Computed values

SrOs2O8 (space group C2/m) by r²SCAN+rVV10 → shortest Os–O bond length 1.73 Å, shortest Sr–O bond length 2.47 Å
Ni5PdPt6 (space group Immm) by r²SCAN → shortest Ni–Pt bond length 2.57 Å, shortest Ni–Pd bond length 2.69 Å
ScPdSb (space group P63mc) by r²SCAN → shortest Pd–Sb bond length 2.71 Å, shortest Sc–Pd bond length 2.79 Å
Ba2CoO2Te2Zn (space group P3m1) by r²SCAN+rVV10 → shortest Co–O bond length 1.84 Å, shortest Zn–O bond length 1.88 Å, shortest Ba–O bond length 2.58 Å, shortest Co–Te bond length 2.65 Å, shortest Zn–Te bond length 2.69 Å
Ba3O9Pb2Te (space group P-1) by r²SCAN → shortest Te–O bond length 1.94 Å, shortest Pb–O bond length 2.08 Å, shortest Ba–O bond length 2.70 Å
Np2Rb3S7 (space group Cmmm) by r²SCAN+rVV10 → shortest Np–S bond length 2.44 Å, shortest Rb–S bond length 3.45 Å
Ni3GeSe5 (space group P2/m) by r²SCAN → shortest Ni–Se bond length 2.37 Å, shortest Ni–Ge bond length 2.45 Å
NbSbV2 (space group P42/mmc) by r²SCAN → shortest V–V distance 2.48 Å, shortest Nb–Nb distance 2.57 Å, shortest V–Sb bond length 2.82 Å
BaCu2GaSn (space group P4/nmm) by r²SCAN → shortest Cu–Ga bond length 2.52 Å, shortest Cu–Sn bond length 2.75 Å, shortest Ba–Cu bond length 3.37 Å
Ba6Ir5O16 (space group Cmce) by r²SCAN → shortest Ir–O bond length 1.96 Å, shortest Ba–O bond length 2.59 Å
Ba6MgSr3 (space group P21/m) by r²SCAN → shortest Ba–Ba distance 4.05 Å, shortest Ba–Sr bond length 4.10 Å, shortest Sr–Mg bond length 4.12 Å
Au3Ca2Sn (space group Pmm2) by r²SCAN → shortest Au–Sn bond length 2.68 Å, shortest Au–Au distance 2.76 Å, shortest Ca–Au bond length 3.12 Å
BiInLi2Se4 (space group P2/m) by r²SCAN → shortest Li–Se bond length 2.77 Å, shortest In–Se bond length 2.80 Å, shortest Bi–Se bond length 2.91 Å
CuLaNiP2 (space group I-4m2) by r²SCAN → shortest Cu–P bond length 2.29 Å, shortest Ni–P bond length 2.29 Å, shortest La–P bond length 3.14 Å
Pa7Te (space group Fm-3m) by r²SCAN → shortest Pa–Pa distance 3.26 Å, shortest Pa–Te bond length 3.26 Å
In2La8Zn (space group C2/m) by r²SCAN → shortest La–Zn bond length 3.10 Å, shortest La–La distance 3.22 Å, shortest La–In bond length 3.35 Å
Pb4Ti3TeO13 (space group R3m) by r²SCAN → shortest Te–O bond length 1.92 Å, shortest Ti–O bond length 1.93 Å, shortest Pb–O bond length 2.28 Å
HfPdGe (space group P-62m) by r²SCAN → shortest Pd–Ge bond length 2.54 Å, shortest Hf–Ge bond length 2.78 Å
Cl5Na2Np (space group Cmcm) by r²SCAN+U → shortest Np–Cl bond length 2.69 Å, shortest Na–Cl bond length 2.75 Å
I5La2 (space group P21/m) by r²SCAN+rVV10 → shortest La–I bond length 3.21 Å
LaMgAg4In2 (space group R-3m) by r²SCAN → shortest Mg–Ag bond length 2.73 Å, shortest Ag–In bond length 2.79 Å, shortest La–Ag bond length 3.25 Å
B2Hf2Ir (space group P4/mbm) by r²SCAN → shortest B–B distance 1.88 Å, shortest Ir–B bond length 2.41 Å, shortest Hf–B bond length 2.53 Å
CsF8Np (space group P4/nmm) by r²SCAN → shortest Np–F bond length 2.06 Å, shortest Cs–F bond length 3.11 Å
Fe8Sn (space group I4/mmm) by r²SCAN → shortest Fe–Fe distance 2.38 Å, shortest Fe–Sn bond length 2.58 Å
AlPdPt2 (space group P4/mbm) by r²SCAN → shortest Pt–Al bond length 2.51 Å, shortest Pd–Al bond length 2.69 Å
InSc4Zn3 (space group R-3m) by r²SCAN → shortest Sc–Zn bond length 2.82 Å, shortest Sc–In bond length 2.98 Å
Al5La2O24Sr6Ta3 (space group R-3m) by r²SCAN → shortest Al–O bond length 1.90 Å, shortest Ta–O bond length 1.97 Å, shortest La–O bond length 2.60 Å, shortest Sr–O bond length 2.68 Å
MnV2(PO4)3 (space group C2/c) by r²SCAN+U → shortest P–O bond length 1.52 Å, shortest V–O bond length 1.89 Å, shortest Mn–O bond length 2.22 Å
PaRbSe2 (space group R-3m) by r²SCAN+rVV10 → shortest Pa–Se bond length 2.93 Å, shortest Rb–Se bond length 3.38 Å
IrNi6Pd (space group P4/mmm) by r²SCAN → shortest Ni–Ir bond length 2.53 Å, shortest Ni–Ni distance 2.53 Å, shortest Ni–Pd bond length 2.55 Å
MnPSc (space group P-62m) by r²SCAN → shortest Mn–P bond length 2.45 Å, shortest Sc–P bond length 2.67 Å
K3MoO8V2 (space group P-3m1) by r²SCAN+U → shortest V–O bond length 1.65 Å, shortest Mo–O bond length 2.10 Å, shortest K–O bond length 2.56 Å